When SnCd3K2P4 (#8) is calculated with GGA-PBEsol (remark: without LO-TO splitting), the highest-frequency Γ mode without LO–TO splitting is 311 cm^-1.
We ran HSE06 hybrid DFT on Pb incorporated on the Mo sublattice (PbMo) (next to 4 Nb and 4 Ta) in Mo4Nb3Ta (#47) (1/16 substitution) (remark: doubtful: it includes the strain energy of another functional's geometry) and found that its substitution energy is 1.3 eV.
When the (001) surface of Li9BiSb2 (Immm) (6.9 Å film) is calculated with HSE06 hybrid DFT, the average distance from each atom to its closest neighbor is 2.718 Å, the film thickness t from the outermost nuclear positions is 4.793 Å and the shortest interatomic distance is 2.675 Å.
We ran GGA-PBEsol on a (010)-oriented surface of BiCuSrSe3 (#11) (film thickness 8.2 Å) and found that its surface energy per unit area is 0.5 J m⁻².
We ran DFT-LDA on a (100)-oriented surface of Pt3Fe2 (#43) (film thickness 6.9 Å) (remark: doubtful: it includes the strain energy of another functional's geometry) and found that its surface energy per unit area is 2.1 J m⁻².
We ran HSE06 hybrid DFT on a slab model of the (001) surface of Cu4MgP2 (≈9-Å-thick layer with the outermost Mg substituted by Cd, indices in the ordered crystal's lattice basis) and found that its calculated energy band gap is 0.0 eV.
In experiments on undoped Ti2Sr3O7 (layered perovskite, I4/mmm), the band gap is 3.2 eV. We ran r2SCAN meta-GGA on Se incorporated on the O sublattice (SeO) (site 1 of 3) in Ruddlesden–Popper Ti2Sr3O7 (#139) (1/28 substitution) and found that its calculated widest gap in the density of states around E_F is 1.727 eV and its calculated E_gap (HOMO-LUMO) is 1.727 eV.
We ran HSE06 hybrid DFT on a neutral Si-site vacancy (VSi) in Al4PtSi (#123) (24-atom supercell) and found that its N(E) within ~0.4 eV of E_F is 0.249 states/eV per atom.
Experiment gives TiO2 (phase not stated) a band gap of 3.2 eV (bulk). When ramsdellite TiO2 (#62) is calculated with DD-RSH-CAM, the calculated widest gap in the density of states around E_F is 5.254 eV and the calculated E_gap (HOMO-LUMO) is 5.254 eV.
When Au incorporated on the Cu sublattice (AuCu) (next to 2 Cu and 10 Pd) in Cu3Pd5 (#65) (1/12 substitution) is calculated with HSE06 hybrid DFT, the N(E) within ~0.4 eV of E_F is 0.509 states/eV per atom.
When Ru substituting for Ti in Pb2TiNbO6 (P4/mmm) (1 in 4) is calculated with rev-vdW-DF2 (remark: doubtful: it includes the strain energy of another functional's geometry), the substitution energy is 5.5 eV.
We ran DFT-LDA on a (001)-oriented surface of Ta2Cr2C3 (#12) (film thickness 9.7 Å) (remark: doubtful: it includes the strain energy of another functional's geometry) and found that its surface energy per unit area is 2.9 J m⁻².
When Pt3W (#59) is calculated with HSE06 hybrid DFT (remark: doubtful: it includes the strain energy of another functional's geometry), the formation energy from the elements is -0.3 eV per atom.
We ran r2SCAN meta-GGA on a (101)-oriented surface of Zn4Pt5Sc (#123) (film thickness 11.4 Å) and found that its N(E) within ~0.2 eV of E_F is 0.286 states/eV per atom.
We ran r2SCAN+D3(BJ) on a neutral Zn vacancy (site 1 of 6) in MgCdZn6O8 (Pm) (32-atom cell) and found that its total magnetization of the cell is 1.995 μ_B and its max. atomic spin moment m_s is 0.400 μ_B.
We ran MACE-MPA-0 (machine-learned potential) on Ga12Mn (#204) and found that its G_VRH is 18.64 GPa, its aggregate Young's modulus Y (VRH) is 49.82 GPa, its C11 is 74.54 GPa, its C12 is 38.79 GPa, its C44 is 19.17 GPa and its ν (Hill average) is 0.336.
When a neutral P-site vacancy (VP) (site 1 of 2) in K2P3 (#70) (K-rich environment, 40 atoms per supercell) is calculated with r2SCAN+D4, the E_form is 0.5 eV.
When a slab model of the (010) surface of Zr2YCa3N6 (approximately 10 Å in thickness, {11-20}-oriented in the parent hexagonal frame, cadmium in place of the outermost calcium) is calculated with GAM, the N(E) within ~0.2 eV of E_F is 0.692 states/eV per atom.
We ran r2SCAN meta-GGA on PtFeSb6 (#12) and found that its unit cell dimension a is 13.05 Å, its unit cell dimension b is 9.227 Å and its length of lattice vector c is 9.242 Å.
When RhRuZrHf (#216) is calculated with HSE06 hybrid DFT (remark: doubtful), the ⟨v_F⟩ is 4.675 10⁵ m/s.
We ran N12 on a neutral Mn-site vacancy (VMn) (4-fold site) in Mn3Y3S8 (#166) (28-atom supercell, referenced to the pure elements) (remark: not the ground state; doubtful: it includes the strain energy of another functional's geometry) and found that its E_form is 1.0 eV.
When the (100) surface of B2NP (Pmn21) (12.9 Å film) is calculated with MS0, the EA is 3.7 eV.
When a (10-10)-oriented surface of ZnNi2PdSc4 (#166) (film thickness 6.5 Å) is calculated with r2SCAN meta-GGA, the N(E) within ~0.2 eV of E_F is 0.768 states/eV per atom.
When a neutral Ir-on-In antisite in Ir3RhIn4 (I4/mmm) (32-atom cell, from the pure elements) is calculated with r2SCAN+SOC (remark: doubtful: it includes the strain energy of another functional's geometry), the E_form is 1.8 eV.